## the reaction SiClF* → SiF* + Cl* on Si-terminated hexagonal MoSi2(10-11)
harmonic transition-state theory on r²SCAN+rVV10//rev-vdW-DF2 results
remark: the same calculation in rev-vdW-DF2 missed its lab check on barriers; the surface itself rearranges
200 °C forward rate constant, log10(k/s⁻¹): 7.7
300 °C forward rate constant, log10(k/s⁻¹): 8.5
400 °C forward rate constant, log10(k/s⁻¹): 9.1
300 °C reverse rate constant per site at unit coverages, log10(k/s⁻¹): 5.0

## cleavage of one Br atom from adsorbed TiNBr to form TiN* and Br* on the N/Ti termination of TiN(100)
harmonic transition-state theory on r²SCAN+rVV10//rev-vdW-DF2 results
remark: the same calculation in rev-vdW-DF2 missed its lab check on barriers
200 °C forward rate constant, log10(k/s⁻¹): -0.8
300 °C forward rate constant, log10(k/s⁻¹): 1.5
400 °C forward rate constant, log10(k/s⁻¹): 3.1
300 °C reverse rate constant per site at unit coverages, log10(k/s⁻¹): 11.8

## surface reaction CHNH_ads → CH_ads + NH_ads on CoSi$_2$(111), Si termination
harmonic transition-state theory on RPBE//rev-vdW-DF2 results
200 °C forward rate constant, log10(k/s⁻¹): -0.8
300 °C forward rate constant, log10(k/s⁻¹): 1.7
400 °C forward rate constant, log10(k/s⁻¹): 3.5
300 °C reverse rate constant per site at unit coverages, log10(k/s⁻¹): 9.7

## H atom transfer from adsorbed CH$_2$NCH to the Si-terminated NiSi$_2$(111) surface, leaving CH$_2$NC*
harmonic transition-state theory on RPBE//rev-vdW-DF2 results
remark: the surface itself rearranges
200 °C forward rate constant, log10(k/s⁻¹): 3.6
300 °C forward rate constant, log10(k/s⁻¹): 5.5
400 °C forward rate constant, log10(k/s⁻¹): 6.8

## surface reaction CH$_2$CHCCH$_2$_ads → CH$_2$CCHCH_ads + H_ads on single-crystal Rh(111)
harmonic transition-state theory on r²SCAN+rVV10//rev-vdW-DF2 results
remark: the same calculation in rev-vdW-DF2 missed its lab check on barriers; the slab's lower magnetic state isn't used
200 °C forward rate constant, log10(k/s⁻¹): 10.3
300 °C forward rate constant, log10(k/s⁻¹): 10.8
400 °C forward rate constant, log10(k/s⁻¹): 11.1
300 °C reverse rate constant per site at unit coverages, log10(k/s⁻¹): 7.8

## formation of surface-bound C$_6$H$_6$ and H from adsorbed cyclo[CH$_2$CHCHCHCHCH] on Ir(111)
harmonic transition-state theory on rev-vdW-DF2 results
remark: this method missed its lab check on barriers
200 °C forward rate constant, log10(k/s⁻¹): 9.3
300 °C forward rate constant, log10(k/s⁻¹): 9.9
400 °C forward rate constant, log10(k/s⁻¹): 10.4
300 °C reverse rate constant per site at unit coverages, log10(k/s⁻¹): 4.9

## surface reaction MoOF$_3$_ads → MoF$_3$_ads + O_ads on single-crystal Mo(111)
harmonic transition-state theory on RPBE//rev-vdW-DF2 results
200 °C forward rate constant, log10(k/s⁻¹): 7.2
300 °C forward rate constant, log10(k/s⁻¹): 8.2
400 °C forward rate constant, log10(k/s⁻¹): 8.9
300 °C reverse rate constant per site at unit coverages, log10(k/s⁻¹): 4.0

## the reaction TiCpCl3* + H* → TiCpCl2* + HCl* on Al-terminated γ-TiAl(110)
harmonic transition-state theory on rev-vdW-DF2 results
remark: this method missed its lab check on barriers; probably too high; only an estimate, as no saddle converged
log10 of the forward rate constant in s⁻¹ at 200 °C, per site at unit coverages: 4.9
log10 of the forward rate constant in s⁻¹ at 300 °C, per site at unit coverages: 6.6
log10 of the forward rate constant in s⁻¹ at 400 °C, per site at unit coverages: 7.7
300 °C reverse rate constant per site at unit coverages, log10(k/s⁻¹): 13.1

## MoO(NH$_3$)(OH)* rearrangement to MoO(H$_2$O)(NH$_2$)* over Mo/N-terminated β-Mo$_2$N(001)
harmonic transition-state theory on optB88-vdW//rev-vdW-DF2 results
remark: the same calculation in rev-vdW-DF2 missed its lab check on barriers; only an estimate, as no saddle converged
200 °C forward rate constant, log10(k/s⁻¹): -0.8
300 °C forward rate constant, log10(k/s⁻¹): 1.5
400 °C forward rate constant, log10(k/s⁻¹): 3.2
log10 k$_r$ (s⁻¹) for the reverse reaction at 300 °C: 5.9

## elementary step RhH(PF$_3$)$_4$* → RhH(PF$_3$)$_3$* + PF$_3$* on Si-terminated RhSi(011) in the MnP structure (b < a < c setting)
harmonic transition-state theory on RPBE//rev-vdW-DF2 results
remark: the reactant is unbound in this method, so this means little
200 °C forward rate constant, log10(k/s⁻¹): 1.3
300 °C forward rate constant, log10(k/s⁻¹): 3.2
400 °C forward rate constant, log10(k/s⁻¹): 4.6

## reaction Ru(Me-amd)* → Ru* + Me-amd* on Ru(10-15), Me-amd: N,N'-dimethylacetamidinate
harmonic transition-state theory on RPBE//rev-vdW-DF2 results
remark: no saddle was found on the path
200 °C forward rate constant, log10(k/s⁻¹): 12.4
300 °C forward rate constant, log10(k/s⁻¹): 12.7
400 °C forward rate constant, log10(k/s⁻¹): 12.9
300 °C reverse rate constant per site at unit coverages, log10(k/s⁻¹): 10.8

## dissociation of Ni(CO)$_4$* into Ni(CO)$_3$* and CO* on the Ni/Si-terminated NiSi(111) surface precovered with 5.2 Si atoms per nm², surface cell area 1.16 nm²
harmonic transition-state theory on rev-vdW-DF2 results
remark: this method missed its lab check on clean surfaces' barriers; the surface itself rearranges; an adsorbed state may be short-lived; the barrier may be far too high, as the top wasn't joined to the reactant; no saddle, as the path falls straight to the products
200 °C forward rate constant, log10(k/s⁻¹): 11.7
300 °C forward rate constant, log10(k/s⁻¹): 12.4
400 °C forward rate constant, log10(k/s⁻¹): 12.8

## elementary step C$_2$H$_5$* → CH$_3$* + CH$_2$* on CoSi(100) with mixed Co/Si termination
harmonic transition-state theory on optB88-vdW//rev-vdW-DF2 results
remark: the same calculation in rev-vdW-DF2 missed its lab check on barriers
200 °C forward rate constant, log10(k/s⁻¹): -1.0
300 °C forward rate constant, log10(k/s⁻¹): 1.4
400 °C forward rate constant, log10(k/s⁻¹): 3.1
300 °C reverse rate constant per site at unit coverages, log10(k/s⁻¹): 3.1

## reaction TiCl4* → TiCl3* + Cl* on Si-terminated C54-TiSi2(111) precovered with 5.9 Cl per nm², surface cell area 1.36 nm²
harmonic transition-state theory on RPBE//rev-vdW-DF2 results
remark: the surface itself rearranges; the layer rearranges into a higher form than its reference, and a lower one may exist; may be too fast, as any rise to the separated fragments isn't counted; the reactant is unbound in this method, so this means little
200 °C forward rate constant, log10(k/s⁻¹): 8.2
300 °C forward rate constant, log10(k/s⁻¹): 9.0
400 °C forward rate constant, log10(k/s⁻¹): 9.6

## reaction Cu(dmap)2* → Cu(dmap)* + dmap* on Al-terminated θ-CuAl2(001) precovered with 1.1 dmap per nm², 1.83 nm² cell, dmap: 1-dimethylamino-2-propoxide
harmonic transition-state theory on rev-vdW-DF2 results
remark: this method missed its lab check on clean surfaces' barriers; the surface itself rearranges; may be too fast, as any rise to the separated fragments isn't counted
200 °C forward rate constant, log10(k/s⁻¹): 10.4
300 °C forward rate constant, log10(k/s⁻¹): 10.7
400 °C forward rate constant, log10(k/s⁻¹): 11.0
log10 of the reactive sticking probability at 300 °C, assuming no blocking by the layer: 0.0

## the reaction Ta(NH)* → Ta* + NH* on N-terminated ε-TaN(10-11)
harmonic transition-state theory on r²SCAN+rVV10//rev-vdW-DF2 results
remark: the same calculation in rev-vdW-DF2 missed its lab check on barriers; the saddle has no imaginary mode on a rigid slab; the barrier may be far too high, as the path may not begin at the reactant's lowest pose
200 °C forward rate constant, log10(k/s⁻¹): 0.3
300 °C forward rate constant, log10(k/s⁻¹): 2.5
400 °C forward rate constant, log10(k/s⁻¹): 4.0
300 °C reverse rate constant per site at unit coverages, log10(k/s⁻¹): 7.5

## I atom transfer from adsorbed SiI$_2$ to the Si-terminated TaSi$_2$(10$\bar{1}$2) surface, leaving SiI*
harmonic transition-state theory on rev-vdW-DF2 results
remark: this method missed its lab check on barriers
200 °C forward rate constant, log10(k/s⁻¹): 12.5
300 °C forward rate constant, log10(k/s⁻¹): 12.5
400 °C forward rate constant, log10(k/s⁻¹): 12.5
common logarithm of the reaction probability per molecule striking the surface from the gas at 300 °C: 0.0

## surface reaction CH$_3$CH_ads → CH$_2$CH_ads + H_ads on single-crystal Co(0001)
harmonic transition-state theory on optB88-vdW//rev-vdW-DF2 results
remark: the same calculation in rev-vdW-DF2 missed its lab check on barriers
200 °C forward rate constant, log10(k/s⁻¹): 8.5
300 °C forward rate constant, log10(k/s⁻¹): 9.2
400 °C forward rate constant, log10(k/s⁻¹): 9.7
300 °C reverse rate constant per site at unit coverages, log10(k/s⁻¹): 8.2

## the reaction Ir(CH2CHCH2)(CO)2* → Ir(CH2CHCH2)(CO)* + CO* on Si-terminated IrSi(011) (axes b < a < c)
harmonic transition-state theory on rev-vdW-DF2 results
remark: this method missed its lab check on barriers; the barrier may be too low, as DFT didn't follow the whole path
200 °C forward rate constant, log10(k/s⁻¹): 6.3
300 °C forward rate constant, log10(k/s⁻¹): 7.4
400 °C forward rate constant, log10(k/s⁻¹): 8.1
300 °C reverse rate constant per site at unit coverages, log10(k/s⁻¹): 5.0

## Al–amidinate bond cleavage in Al(N(CH$_3$)$_2$)(Me-amd)* yielding Al(N(CH$_3$)$_2$)* + Me-amd* on Al$_3$Sc(111) with Al/Sc termination, Me-amd: N,N'-dimethylacetamidinate
harmonic transition-state theory on optB88-vdW//rev-vdW-DF2 results
remark: the same calculation in rev-vdW-DF2 missed its lab check on barriers; DFT didn't follow the whole path
200 °C forward rate constant, log10(k/s⁻¹): 1.1
300 °C forward rate constant, log10(k/s⁻¹): 2.8
400 °C forward rate constant, log10(k/s⁻¹): 4.1
300 °C reverse rate constant per site at unit coverages, log10(k/s⁻¹): 7.6

## elementary step RuH(PF$_3$)$_4$* → Ru(PF$_3$)$_4$* + H* on the Ru/Si-terminated (110) surface of RuSi in the CsCl structure type
harmonic transition-state theory on rev-vdW-DF2 results
remark: this method missed its lab check on barriers; only an estimate, as no saddle converged
200 °C forward rate constant, log10(k/s⁻¹): 7.9
300 °C forward rate constant, log10(k/s⁻¹): 8.8
400 °C forward rate constant, log10(k/s⁻¹): 9.4
300 °C reverse rate constant per site at unit coverages, log10(k/s⁻¹): 3.1

## the reaction CH2C(O)CHN(CH2)CH2O* → CH2N(CH2)CHC(CH2)O* + O* on Cu(111)
harmonic transition-state theory on RPBE//rev-vdW-DF2 results
200 °C forward rate constant, log10(k/s⁻¹): 6.0
300 °C forward rate constant, log10(k/s⁻¹): 7.2
400 °C forward rate constant, log10(k/s⁻¹): 8.0
300 °C reverse rate constant per site at unit coverages, log10(k/s⁻¹): 11.9

## the reaction Ti(N(CH3)2)2(C2H5)Cl* → Ti(N(CH3)2)2(C2H4)Cl* + H* on Al-terminated Al3Ti(110)
harmonic transition-state theory on optB88-vdW//rev-vdW-DF2 results
remark: the same calculation in rev-vdW-DF2 missed its lab check on barriers; further bonds break past the saddle
200 °C forward rate constant, log10(k/s⁻¹): 8.2
300 °C forward rate constant, log10(k/s⁻¹): 8.9
400 °C forward rate constant, log10(k/s⁻¹): 9.5
300 °C reverse rate constant per site at unit coverages, log10(k/s⁻¹): 11.9

## reaction Al(acac)(CH3)2* → Al(acac)(CH3)* + CH3* on Al-terminated RuAl(100), acac: acetylacetonate
harmonic transition-state theory on r²SCAN+rVV10//rev-vdW-DF2 results
remark: the same calculation in rev-vdW-DF2 missed its lab check on barriers; no saddle, as the path falls straight to the products
200 °C forward rate constant, log10(k/s⁻¹): 8.3
300 °C forward rate constant, log10(k/s⁻¹): 8.9
400 °C forward rate constant, log10(k/s⁻¹): 9.4
300 °C reverse rate constant per site at unit coverages, log10(k/s⁻¹): 9.0
common logarithm of the reaction probability per molecule striking the surface from the gas at 300 °C: 0.0

## SiI$_3$N(C(CH$_3$)(NCH$_3$))(CH$_3$)_ad → Me-amd_ad + SiI$_3$_ad at the (100) surface of Ni$_2$Si (δ phase, Ni-terminated, b < a < c), Me-amd: N,N'-dimethylacetamidinate
harmonic transition-state theory on RPBE//rev-vdW-DF2 results
remark: a lower, chelated state may have been missed; the path may rise further; only an estimate, as no saddle converged; further bonds break past the saddle
200 °C forward rate constant, log10(k/s⁻¹): 11.1
300 °C forward rate constant, log10(k/s⁻¹): 11.4
400 °C forward rate constant, log10(k/s⁻¹): 11.6

## dissociation of adsorbed AlH$_2$(acac) into adsorbed AlH$_2$ and adsorbed acac on Al/Ni-terminated NiAl(110), acac: acetylacetonate
harmonic transition-state theory on rev-vdW-DF2 results
remark: this method missed its lab check on barriers
200 °C forward rate constant, log10(k/s⁻¹): -1.7
300 °C forward rate constant, log10(k/s⁻¹): 0.8
400 °C forward rate constant, log10(k/s⁻¹): 2.6
300 °C reverse rate constant per site at unit coverages, log10(k/s⁻¹): 9.3
common logarithm of the reaction probability per molecule striking the surface from the gas at 300 °C: -0.7

## *CH$_3$CH(C)NCHCNC(CH$_2$)CH$_2$ + *O → *CH$_3$CH(C)NCHCNC(CH)CH$_2$ + *OH on Ni(111)
harmonic transition-state theory on optB88-vdW//rev-vdW-DF2 results
remark: the same calculation in rev-vdW-DF2 missed its lab check on barriers
log10 of the forward rate constant in s⁻¹ at 200 °C, per site at unit coverages: -4.3
log10 of the forward rate constant in s⁻¹ at 300 °C, per site at unit coverages: -1.3
log10 of the forward rate constant in s⁻¹ at 400 °C, per site at unit coverages: 0.9
300 °C reverse rate constant per site at unit coverages, log10(k/s⁻¹): 4.3

## reaction Hf(N(CH3)2)* → Hf* + N(CH3)2* on Si-terminated HfSi(210) (axes b < c < a)
harmonic transition-state theory on optB88-vdW//rev-vdW-DF2 results
remark: the same calculation in rev-vdW-DF2 missed its lab check on barriers
200 °C forward rate constant, log10(k/s⁻¹): -2.1
300 °C forward rate constant, log10(k/s⁻¹): 0.6
400 °C forward rate constant, log10(k/s⁻¹): 2.5
300 °C reverse rate constant per site at unit coverages, log10(k/s⁻¹): 8.3

## reaction cyclo[CH2CH2CH2CH2CH2]* → cyclo[CH2CH2CH2CH2CH]* + H* on Si-terminated TiSi(210) (axes b < c < a)
harmonic transition-state theory on rev-vdW-DF2 results
remark: this method missed its lab check on barriers
200 °C forward rate constant, log10(k/s⁻¹): 3.0
300 °C forward rate constant, log10(k/s⁻¹): 4.4
400 °C forward rate constant, log10(k/s⁻¹): 5.5
300 °C reverse rate constant per site at unit coverages, log10(k/s⁻¹): 8.1
common logarithm of the reaction probability per molecule striking the surface from the gas at 300 °C: -7.0

## dissociation of adsorbed AlF$_2$ into adsorbed AlF and F on the Al/Rh-terminated RhAl(110) surface
harmonic transition-state theory on rev-vdW-DF2 results
remark: this method missed its lab check on barriers
200 °C forward rate constant, log10(k/s⁻¹): 4.3
300 °C forward rate constant, log10(k/s⁻¹): 5.8
400 °C forward rate constant, log10(k/s⁻¹): 6.9
300 °C reverse rate constant per site at unit coverages, log10(k/s⁻¹): 10.8

## the reaction CO2* → CO* + O* on W(110)
harmonic transition-state theory on rev-vdW-DF2 results
remark: this method missed its lab check on barriers
200 °C forward rate constant, log10(k/s⁻¹): 11.7
300 °C forward rate constant, log10(k/s⁻¹): 12.0
400 °C forward rate constant, log10(k/s⁻¹): 12.2
300 °C reverse rate constant per site at unit coverages, log10(k/s⁻¹): -2.2
common logarithm of the reaction probability per molecule striking the surface from the gas at 300 °C: 0.0

## dissociation of adsorbed CH$_3$N(CH$_2$)CH$_3$ into adsorbed CH$_3$N(CH)CH$_3$ and H on the Al/Co-terminated CoAl(110) surface
harmonic transition-state theory on r²SCAN+rVV10//rev-vdW-DF2 results
remark: the same calculation in rev-vdW-DF2 missed its lab check on barriers; the slab's lower magnetic state isn't used
200 °C forward rate constant, log10(k/s⁻¹): 11.4
300 °C forward rate constant, log10(k/s⁻¹): 11.8
400 °C forward rate constant, log10(k/s⁻¹): 12.0
300 °C reverse rate constant per site at unit coverages, log10(k/s⁻¹): 7.8